First-principles data

r²SCAN with HSE06's shift run on melt-quenched amorphous InZnGaOx (In:Zn:Ga = 38:36:26) (remark: a learned potential made the glass) finished: refractive index at 633 nm = 2.054